At the DFT (PBEsol) level, the band of the Si-O stretch of OH bonded to Si (mixed with the motion of the slab's own bonds; 3 modes per cell) at the reacting site before the step Hf-O-H* + ZnEt2 → Hf-O-ZnEt* + C2H6 (earlier: HfCl4 binds at O-H and loses Cl as HCl, then H2O replaces the grafted group's Cl with OH, releasing HCl (three times)) on (101) surface of α-cristobalite SiO<sub>2</sub> with 4.9 Q³ silanols/nm² (1.6 nm² cell) (remark: such values missed their lab check in r2SCAN+rVV10) shows an intensity-weighted band center in the harmonic approximation of 944 cm^-1.

At the PBEsol + Landauer transport level, Cu at the Σ3 (112)[1-10] symmetric tilt grain boundary in fcc Al (substituting for Al, 5.12 solute atoms per nm²) (remark: the same calculation in r2SCAN missed its lab check on pure metals' clean boundaries; may not be converged) shows a Δγ<sub>GB</sub> (specific resistance change from the clean GB) of 0.080 fΩ m², an areal resistance of 0.376 fΩ m², a 1 − T̄ (T̄ = mean electron transmission probability) of 36.0 % and a conductance per area from the Landauer formula of 0.9569 ×10¹⁵ S/m².

At the r²SCAN on HSE06 geometries level, the B–vacancy complex (B<sub>Ga</sub>–v<sub>Ga</sub>) in zincblende GaAs (charge -2, spin 1/2, about Cs symmetry, nucleus: Ga with 4 As at 2.45 to 2.49 Å, 6.1 Å from the atom with the most spin, mean of 2 alike) (remark: the isotropic part lacks core polarization; in a test radical the isotropic part was over 25% off the all-electron value) shows an A<sub>iso</sub>(⁶⁹Ga) of 46.6 MHz and an axial hyperfine coupling constant b of ⁶⁹Ga (with A∥ = a + 2b) of 5.99 MHz.

At the DD-PBE0 on HSE06 geometries level, the N–Ga complex (N<sub>O</sub>–Ga<sub>i</sub>) in beta-Ga<sub>2</sub>O<sub>3</sub> in C2/m (charge +1, spin 1/2, on the O site with 3 Ga at a mean 1.87 Å, about Cs symmetry) (remark: this charge is never the stable one) shows a sum of Ga atomic spin populations of 0.51 electrons, a sum of N atomic spin populations of 0.00 electrons and a sum of O atomic spin populations of 0.49 electrons.

At the hybrid DFT (HSE06) level, Nb on Hf's site next to Si on Hf's site in monoclinic HfO2 in P21/c (net spin 2 μB at charge -1 and 1 μB at charge -2, in a metastable form at charge -2) shows a double acceptor level (−/2−) above E<sub>v</sub> of 5.45 eV and a double acceptor level (−/2−) below E<sub>c</sub> of 0.27 eV.

According to RPBE//rev-vdW-DF2, CH<sub>3</sub>OH* dissociation to CH<sub>3</sub>O* + H* on C<sub>6</sub>H<sub>6</sub>/Mo(321) with 1.2 C<sub>6</sub>H<sub>6</sub> species/nm² (1.67 nm² cell) (remark: any barrier to entering the layer is left out) has an apparent activation energy relative to the gas-phase reactant of 0.11 eV.

According to r²SCAN+rVV10, one N2 molecule in Y<sub>2</sub>O<sub>3</sub> in the amorphous state (at one cell's bottleneck, in a ring of 4 Y and 4 O atoms, centred 1.91 Å from the nearest atom of the undisturbed glass, closest contact N to O 2.32 Å) (remark: a learned potential made the glass) has a jump distance of 4.4 Å, a max net atomic shift over the hop (glass atoms only) of 1.4 Å, a ΔE‡ for that one hop from the shallower to the deeper site (coarser settings) of 0.99 eV and a diffusion barrier of that individual hop from its more stable site, with coarser settings of 1.71 eV.

According to PBEsol ΔSCF on HSE06 geometries, an added P atom (bonded to 3 Si at 2.24 to 2.30 Å; 0.9 Å into the Si from the interface) at a Si dangling bond (backed by three Si, a model of the Pb1 centre) with P in place of the Si (charge 0; 0.9 Å into the Si from the interface) in a stack of Si4O5N2 on Si(001) (remark: atoms' shifts narrowly missed their lab check; one small model of the interface) has a P 2p3/2 peak position in binding energy (zero at the Si VBM, one-point experimental calibration) of 128.76 eV.

According to transition-state theory on r²SCAN+rVV10, the reaction N-AlMeCl* + NH2 → N-AlCl(NH2)* + Me (ligand's substitution by a radical; following N-H* + AlMe2Cl → N-AlMeCl* + CH4; the grafted Al is bonded to one N and one NH2 of the surface) on (10-10)-oriented AlN functionalized with a single NH<sub>2</sub> at every surface Al site and a single H at every surface N site (0.93 nm² cell) (remark: not checked against measurements) has a log10 of the reaction rate per free site (s⁻¹) from the gas phase at 1 Torr and 100 °C of -7.8, a log10 of the reaction rate per free site (s⁻¹) from the gas phase at 1 Torr and 200 °C of -5.6, a log10 of the reaction rate per free site (s⁻¹) from the gas phase at 1 Torr and 300 °C of -4.2, a log10 of the reaction rate per free site (s⁻¹) from the gas phase at 1 Torr and 400 °C of -3.1, a log10 of the rate constant (s⁻¹) for reaction from the adsorbed state at 100 °C of -2.2 and a log10 of the rate constant (s⁻¹) for reaction from the adsorbed state at 200 °C of 0.4.

At the DFT (r2SCAN) level, interstitial Mo in amorphous Al<sub>3</sub>O<sub>3</sub>N (charge +2, mean over cells' lowest sites) (remark: a learned potential made the glass) shows a Bader charge of Mo of 1.27 e and a net magnetic moment (spin) of 4 Bohr magnetons.

According to DD-RSH-CAM, Au in an interstitial position in tetragonal GeO<sub>2</sub> (remark: a lower state may be missing; spin-orbit coupling matters here, and is left out; less sure for a partly filled d or f shell; the host's gap may be too wide; this method missed its lab check) has a transition level (4+/3+) above E<sub>v</sub> of 1.53 eV, a transition level (4+/3+) below E<sub>c</sub> of 3.67 eV, a triple donor level (3+/2+) above E<sub>v</sub> of 2.01 eV, a triple donor level (3+/2+) below E<sub>c</sub> of 3.19 eV, a double donor level (2+/+) above E<sub>v</sub> of 3.28 eV and a double donor level (2+/+) below E<sub>c</sub> of 1.91 eV.

At the hybrid DFT (HSE06) level, a Te-vacancy complex (Te<sub>Si</sub>–v<sub>Si</sub>) in diamond cubic Si in Fd-3m (in its lowest form at each charge) shows a lowest of the three principal elastic dipole components, charge -1, Fermi level pinned to the VBM (positive = lattice dilation) of -11.1 eV, a second-largest principal value of the elastic dipole tensor P<sub>ij</sub> at q = -1 with the Fermi level at the valence band edge (positive sign for expansion) of -4.1 eV and a largest principal value of the elastic dipole tensor in charge state -1 with the Fermi level at the VBM (positive for lattice expansion) of -0.9 eV.